Calculated properties

Formula & Symmetry & Functional & Result \\
\hline
Ti$_2$AsSe$_6$ & C2/m & r2SCAN+rVV10 & As quadrupolar coupling constant C$_Q$ (absolute value) 31.6 MHz; highest-frequency As NQR line 16.0 MHz \\
SnPd$_2$Ca & P6$_3$/mmc & DFT-r2SCAN & avg. Bader charge (Ca) 1.41 e; avg. Bader charge (Pd) -0.81 e; avg. Bader charge (Sn) 0.22 e \\